DFT results

- DyAlO3 [Pnma]: PBE0 (remark: 4f moments left out) magnetization M 0.00 μB/atom
- Li4Sn3O8 [R-3m, rhombohedral]: HSE06 hybrid DFT magnetization M 0.00 μB/atom